Relaxed structures from a DFT study of the L12 Al3Sc(111) / 6 atomic planes of rock-salt TiN(001) / L12 Al3Sc(111) junction

They can include metastable forms and reference structures, such as a clean host or a free molecule. Learned potentials proposed many of the starting structures, and made any amorphous part.

One of the parted halves (45 Al and 15 Sc atoms), relaxed in r2SCAN with the first 24 atoms held:
60
Lattice="5.848 0 0 -2.924 14.9978 0 0 0 48" pbc="T T F"
Al 1.462 0.836 6.5
Al 4.386 0.836 6.5
Sc 0 3.336 6.5
Al 2.924 3.336 6.5
Al 1.462 5.836 6.5
Al 4.386 5.836 6.5
Al 0 8.335 6.5
Sc 2.924 8.335 6.5
Al -1.462 10.835 6.5
Al 1.462 10.835 6.5
Sc 0 13.334 6.5
Al 2.924 13.334 6.5
Al 0 1.669 8.855
Sc 2.924 1.669 8.855
Al 1.462 4.169 8.855
Al 4.386 4.169 8.855
Sc 0 6.668 8.855
Al 2.924 6.668 8.855
Al -1.462 9.168 8.855
Al 1.462 9.168 8.855
Al 0 11.667 8.855
Sc 2.924 11.667 8.855
Al -1.462 14.167 8.855
Al 1.462 14.167 8.855
Sc 0.001 0 11.233
Al 2.925 0.004 11.223
Al 1.467 2.498 11.224
Al 4.383 2.498 11.224
Al 0.001 5.004 11.223
Sc 2.925 5 11.233
Al -1.457 7.497 11.224
Al 1.458 7.497 11.224
Sc 0.001 9.999 11.233
Al 2.925 10.003 11.223
Al -1.465 12.496 11.224
Al 1.467 12.497 11.224
Al 1.438 0.818 13.62
Al 4.414 0.819 13.62
Sc 0.001 3.331 13.565
Al 2.926 3.358 13.619
Al 1.49 5.818 13.62
Al 4.362 5.817 13.62
Sc 2.925 8.33 13.565
Al 0.002 8.357 13.619
Al -1.435 10.817 13.619
Al 1.438 10.816 13.619
Sc 0.001 13.329 13.566
Al 2.926 13.357 13.619
Sc 2.928 1.66 15.905
Sc 0.004 6.659 15.905
Sc 2.927 11.658 15.905
Al 0.006 1.633 16.061
Al 1.498 4.177 16.057
Al 4.356 4.18 16.053
Al 2.93 6.632 16.06
Al -1.427 9.176 16.057
Al 1.431 9.179 16.052
Al 0.005 11.631 16.06
Al -1.493 14.178 16.052
Al 1.498 14.176 16.058

One of the parted halves (45 Al, 60 N, 15 Sc and 60 Ti atoms), relaxed in r2SCAN with the first 24 atoms held:
180
Lattice="5.848 0 0 -2.924 14.9978 0 0 0 48" pbc="T T F"
Al 0.019 1.317 38.933
Al 2.943 1.317 38.933
Sc 1.481 3.817 38.933
Al 4.405 3.817 38.933
Al 0.019 6.316 38.933
Al 2.943 6.316 38.933
Sc -1.443 8.816 38.933
Al 1.481 8.816 38.933
Al 0.019 11.316 38.933
Al 2.943 11.316 38.933
Al -1.443 13.815 38.933
Sc 1.481 13.815 38.933
Al 1.481 2.15 41.287
Sc 4.405 2.15 41.287
Al 0.019 4.649 41.287
Al 2.943 4.649 41.287
Sc 1.481 7.149 41.287
Al 4.405 7.149 41.287
Al 0.019 9.649 41.287
Al 2.943 9.649 41.287
Sc -1.443 12.148 41.287
Al 1.481 12.148 41.287
Al 0.019 14.648 41.287
Al 2.943 14.648 41.287
N 0.017 1.569 18.546
N 2.941 1.569 18.547
N 0.017 4.567 18.542
N 2.941 4.567 18.542
N 0.017 7.567 18.538
N 2.941 7.567 18.538
N 0.017 10.568 18.536
N 2.941 10.568 18.536
N 0.017 13.569 18.54
N 2.942 13.569 18.54
Ti 1.479 0.069 18.718
Ti 4.403 0.069 18.721
Ti 1.479 3.067 18.722
Ti 4.403 3.069 18.721
Ti 1.479 6.068 18.715
Ti 4.403 6.065 18.714
Ti -1.445 9.068 18.714
Ti 1.479 9.068 18.713
Ti -1.445 12.071 18.713
Ti 1.479 12.069 18.713
N 1.479 0.07 20.707
N 4.403 0.07 20.71
Ti 0.017 1.568 20.746
Ti 2.942 1.568 20.747
N 1.479 3.067 20.708
N 4.403 3.068 20.709
Ti 0.017 4.566 20.744
Ti 2.942 4.566 20.744
N 1.479 6.067 20.697
N 4.403 6.067 20.697
Ti 0.017 7.567 20.74
Ti 2.941 7.567 20.74
N -1.445 9.069 20.696
N 1.479 9.069 20.695
Ti 0.017 10.571 20.736
Ti 2.941 10.571 20.737
N -1.445 12.07 20.7
N 1.479 12.069 20.699
Ti 0.017 13.57 20.739
Ti 2.941 13.569 20.739
Ti 1.479 0.073 22.832
Ti 4.403 0.074 22.816
Ti 1.479 3.064 22.816
Ti 4.403 3.065 22.823
Ti 1.479 6.064 22.81
Ti 4.403 6.066 22.813
Ti -1.445 9.071 22.798
Ti 1.479 9.071 22.806
Ti -1.445 12.07 22.815
Ti 1.479 12.072 22.812
N 0.017 1.57 22.872
N 2.942 1.57 22.872
N 0.018 4.564 22.862
N 2.941 4.564 22.862
N 0.017 7.569 22.853
N 2.941 7.569 22.853
N 0.018 10.569 22.854
N 2.941 10.569 22.854
N 0.019 13.571 22.86
N 2.94 13.571 22.859
N 1.479 6.066 24.93
N 4.403 6.067 24.927
N -1.445 9.07 24.946
N 1.479 9.07 24.947
N -1.445 12.07 24.932
N 1.479 12.071 24.936
N 1.479 0.073 24.956
N 4.403 0.075 24.969
Ti 0.016 1.571 25.001
Ti 2.942 1.571 25
N 1.479 3.064 24.974
N 4.403 3.066 24.975
Ti 0.018 4.559 24.982
Ti 2.941 4.559 24.982
Ti 0.016 7.572 24.966
Ti 2.941 7.572 24.966
Ti 0.017 10.569 24.975
Ti 2.942 10.57 24.975
Ti 0.017 13.574 24.983
Ti 2.941 13.574 24.982
Ti 4.403 6.068 27.048
Ti 1.479 0.089 27.092
Ti 4.403 0.08 27.133
Ti 1.479 3.063 27.144
Ti 4.403 3.06 27.139
N 0.02 4.565 27.09
N 2.938 4.565 27.09
Ti 1.479 6.076 27.056
N 0.015 7.576 27.071
N 2.943 7.576 27.071
Ti -1.445 9.074 27.1
Ti 1.479 9.075 27.097
N 0.015 10.565 27.092
N 2.943 10.565 27.092
Ti -1.445 12.058 27.057
Ti 1.479 12.057 27.074
N 0.021 13.572 27.097
N 2.937 13.571 27.097
N 0.014 1.573 27.153
N 2.943 1.573 27.152
N 1.479 6.103 29.146
N 4.403 6.077 29.116
Ti 0.007 7.539 29.133
Ti 2.951 7.539 29.132
N -1.445 12.053 29.146
N 1.479 0.076 29.163
Ti 0.018 4.641 29.15
Ti 2.94 4.641 29.151
Ti 0.01 10.584 29.169
Ti 2.948 10.585 29.169
N 1.479 12.063 29.167
Ti -0.015 13.534 29.154
Ti 2.973 13.534 29.155
N 4.403 0.002 29.318
Ti 0.027 1.553 29.266
Ti 2.931 1.553 29.268
N 1.479 3.128 29.331
N 4.403 3.086 29.312
N -1.445 9.054 29.304
N 1.479 9.061 29.263
Al 1.477 8.935 31.34
Al 4.401 3.545 31.414
Sc -1.446 8.866 31.645
Sc 1.479 3.647 31.706
Al -0.025 6.218 31.767
Al 2.982 6.216 31.768
Al -1.447 13.811 31.828
Sc 1.478 13.947 31.779
Al 0.027 11.391 31.923
Al 2.929 11.392 31.923
Al 0.104 1.26 32.076
Al 2.853 1.26 32.076
Al 4.402 7.143 34.084
Sc 1.478 7.153 34.134
Al 0.024 9.639 34.133
Al 2.933 9.638 34.132
Al 0.015 4.66 34.151
Al 2.942 4.661 34.151
Al 1.478 12.156 34.179
Al 0.014 14.628 34.237
Al 2.943 14.629 34.238
Al 1.478 2.189 34.254
Sc 4.402 2.186 34.262
Sc -1.446 12.121 34.29
Al 1.48 5.483 36.527
Sc 4.403 5.496 36.523
Al 0.018 7.975 36.539
Al 2.941 7.975 36.539
Sc 1.48 10.474 36.532
Sc 1.48 0.482 36.569
Al 4.404 0.48 36.583
Al 0.021 2.997 36.583
Al 2.938 2.997 36.584
Al -1.444 10.446 36.561
Al 0.021 12.973 36.596
Al 2.938 12.973 36.597
